{"formula": "Cu2Mo", "sg": "#139", "xc": "PET-OMat-S (machine-learned potential)", "lowest zone-center optical phonon frequency (negative if imaginary) [1/cm]": 142.8}